NiRu (R-3m), (11-20) surface, 6.6 Å film; WC; theoretical E_gap 0.00 eV
GeMoTe3, nanosheet; DFT-PBE (remark: not the ground state; doubtful); total magnetic moment per atom 0.55 μB/atom